HSE06 ΔSCF on r²SCAN geometries run on non-crystalline In–Ga–Zn oxide with [In]:[Ga]:[Zn] = 3:1:1, O atom (neighbours In at 2.20 Å (which has 6 O), In at 2.25 Å (6 O), In at 2.34 Å (6 O), In at 2.44 Å (4 O); 3.35 Å from the defect) at an O vacancy holding one H (charge -1; as H on metal; the missing O was bonded to 4 In; nearest metals In at 2.2 Å, In at 2.3 Å, In at 2.5 Å, In at 2.6 Å and Ga at 3.5 Å) (remark: not checked against measurements; a learned potential made the glass; it may ionize in a larger cell; metals trap two of the electrons, and in HSE06 such forms are almost never as stable as charge +1; without the cell's charged background, about 0.2 eV higher per unit of positive charge) finished: EB(O 1s) − ⟨EB(O 1s, defect-free film)⟩ = -1.15 eV
LAK ΔSCF on r²SCAN geometries run on amorphous In-Zn-O with In:Zn = 5:1, O atom (neighbours In at 2.12 Å (which has 6 O), In at 2.19 Å (5 O), In at 2.23 Å (6 O), In at 2.23 Å (5 O); 2.9 Å from the defect) at an O vacancy holding one H (charge +1; as H on metal; the missing O was bonded to 3 In; nearest metals In at 2.0 Å, In at 2.0 Å, In at 2.2 Å, Zn at 3.3 Å and In at 3.6 Å) (remark: not checked against measurements; a learned potential made the glass; without the cell's charged background, about 0.2 eV higher per unit of positive charge) finished: EB(O 1s) − ⟨EB(O 1s, defect-free film)⟩ = 0.23 eV